Computed values

At the MACE-MPA-0 (machine-learned potential) level, Ba2ZnSeO6 in Fm-3m shows a cell volume per atom of 13.3 A^3/atom.

At the DFT (r2SCAN) level, Ba2TaAs3 in Cmcm shows a cell volume per atom of 28.7 A^3/atom.